Computed values

formula  symmetry  functional  ρ_calc [g cm⁻³]  average distance from each atom to its closest neighbor [angstrom]  lattice constant a [angstrom]  Au-site bond length averaged over the 8 nearest neighbours [angstrom]  lab value
cubic CuAu  Pm-3m  GGA-PBEsol  15.03  2.654  3.064  2.654  CuAu (tetra-auricupride, P4/mmm): density 15.03 g/cm³